Calculated properties

At the HISS+SOC level, Hg2PbTe4Zn (P-4m2) shows an electron band mass of 0.18 mₑ.
At the r2SCAN+rVV10 level, Hf2PtS3Se3 (P3m1) shows an electron band mass of 0.46 mₑ.
According to LDA, NbO8ScSi2 (I-4m2) has an electron band mass of 1.75 mₑ.
According to MGGAC, GeMg4O8Si (F-43m) has an electron band mass of 0.39 mₑ.
At the r2SCAN level, BiLaLi2S4 (P2/m) (remark: doubtful) shows an electron band mass of 0.42 mₑ.
At the PBEsol level, Cs2Li2Se4Zr (C222) shows an electron band mass of 1.00 mₑ.
According to PBEsol, InIrLiNb (F-43m) has an electron band mass of 0.32 mₑ.
According to PBEsol, AsBiCaO6Sr (R3) has an electron band mass of 0.51 mₑ.
At the MS1 level, Al4AsPSb2 (Pmm2) (remark: doubtful) shows an electron band mass of 0.33 mₑ.
According to AK13, InN4Sc2Y (I4/mmm) has an electron band mass of 0.46 mₑ.
According to r2SCAN, Cu2NaSe4V (P-42m) (remark: doubtful) has an electron band mass of 2.70 mₑ.
According to vdW-DF-cx, ClISb2Se2 (C2/m) has an electron band mass of 0.26 mₑ.